Calculated properties

A 2D sheet of Ti2STe2Se was studied in LDA (remark: doubtful: the cell and its end members may not have kept one structure), where its alloy formation energy referenced to the corresponding Ti2SSe3 and Ti2STe3 sheets equals 3.088 meV atom⁻¹. Within PET-MAD-S 1.6 (machine-learned potential), a 2D sheet of Ti2STeSe2 (remark: doubtful: the cell and its end members may not have kept one structure) is found to have an alloy formation energy referenced to the corresponding Ti2SSe3 and Ti2STe3 sheets of 2.856 meV atom⁻¹.